non-crystalline In-Zn oxide of metal composition In:Zn = 1:1, Zn atom (bonded to 4 O; 3.28 Å from the defect) at an O vacancy (charge +2; the missing O was bonded to 1 In and 3 Zn; nearest metals In at 1.9 Å, Zn at 2.2 Å, Zn at 2.6 Å, Zn at 3.0 Å and Zn at 3.3 Å) by DFT (r2SCAN) (remark: not checked against measurements; a learned potential made the glass; includes a lasting rearrangement of the glass; without the cell's charged background, about 0.2 eV higher per unit of positive charge; with the core hole its sign may differ) → initial-state Zn 1s binding-energy shift (relative to its element's mean in the defect-free film) 0.07 eV, initial-state Zn 1s binding-energy shift (relative to the same atom without the defect) 0.07 eV